Calculated properties

compound, symmetry, method, result
HfNb2C2, R-3m, r²SCAN, net magnetization 0.00 μB/atom
Mn2VGa, P4/mmm, "PBEsol+DMFT at 600 K with a fixed double counting, paramagnetic", DMFT bandgap E_g in the PM phase 0.0 eV; DMFT quasiparticle mass enhancement m*/m_b 3.50; Sommerfeld coefficient γ per formula unit from DMFT 67.7 mJ/(mol K²); largest single-axis instantaneous local moment from dynamical mean-field theory 2.58 Bohr magnetons; largest screened local moment along one axis from paramagnetic DMFT 1.69 Bohr magnetons
La3NiGe2, Pnma, r²SCAN, bulk modulus B 56 GPa
γ-indium(III) selenide, P6_1, DD-RSH-CAM with spin-orbit coupling, computed DD-RSH-CAM minimum direct gap minus fundamental gap 0.00 eV
MgSiAsP, Cc, r2SCAN+rVV10, shear modulus G 34 GPa; Young's modulus E 89 GPa
NaBi, P4/mmm, r²SCAN, net magnetization 0.00 μB/atom
U3Co2Ge7, Cmmm, r²SCAN, largest atom-resolved magnetic moment 2.40 Bohr magnetons; saturation magnetic polarisation J_s 0.00 T; absolute DOS spin polarization at E_F 0.00 %; energy advantage of parallel spin alignment over the best alternative arrangement -45 meV per magnetic atom
LiAg4F5, I4, HSE, computed band gap E_g 1.67 eV